First-principles data

Compound & System & Method & Shortest nonbonded distance from adsorbate Si to surface Br [Å] & Largest change in Si-H bond length on adsorption [Å] \\
\hline
SiH4 adsorbed on Si(100)-(2×1), with one Br on each dimer atom & coverage 0.85 per nm², intact & r2SCAN+rVV10 & 3.76 & 0.002 \\